4H-SiC(000-1) surface with every top C atom bearing one H, once 3.1 HF/nm² have been adsorbed, removal of one surface atom as SiF3(g), surface area of 0.98 nm² per cell
functional: r2SCAN+rVV10
remark: not checked against measurements; a rebuilt layer, which a real surface needn't reach; an upper bound; on the hexagonally stacked one of this polytype's two terraces
removal energy at the easiest site found, with any ligands taken from the surface: 4.13 eV